Zr2CoPdZn [P21/m] / r2SCAN / DOS at EF: 0.56 per eV per atom
Ca2YPt [Amm2, no. 38] / r2SCAN / DOS at EF: 0.64 per eV per atom
Ca3Cu4Al4 [I-43m, no. 217] / r2SCAN / DOS at EF: 0.67 per eV per atom
TaV2Al [P4/mmm, no. 123] / r2SCAN / DOS at EF: 0.25 per eV per atom
Ti2GaC [R3m, no. 160] / r2SCAN / DOS at EF: 0.27 per eV per atom
EuZn2 [Imma, no. 74] / r2SCAN / DOS at EF: 0.72 per eV per atom
SrLa3Ni8 [R3m, no. 160] / r2SCAN / DOS at EF: 0.62 per eV per atom
Li2IrO4 [C2/m, no. 12] / r2SCAN / DOS at EF: 0.21 per eV per atom
Ni3CuN [Pm-3m] / r2SCAN / DOS at EF: 0.65 per eV per atom
Sc5Ga6Al [Immm, no. 71] / r2SCAN / DOS at EF: 0.47 per eV per atom
Hf5NbN6 [C2/m, no. 12] / r2SCAN / DOS at EF: 0.26 per eV per atom
Ti6Fe5Pt [Cmmm, no. 65] / r2SCAN / DOS at EF: 0.63 per eV per atom